First-principles data

trigonal HfSnSSe₃ in P3m1, -1% biaxial strain in the (0001) plane by MACE-MPA-0+D3(BJ) (machine-learned potential) => strain-induced change in total energy 2.054 meV per atom, ⟨σ_∥⟩ (tension positive) -1.373 GPa